RuPS(001) surface (P2₁/c, No. 14), d_slab = 5.4 Å
functional: DFT (r2SCAN)
remark: doubtful: it includes the strain energy of another functional's geometry
E_surf: 0.99 J/m2

Ni3Ti-type TiPt₃
functional: rMS-RPBEl
density of states within about 0.4 eV of the Fermi energy: 0.499 states/eV per atom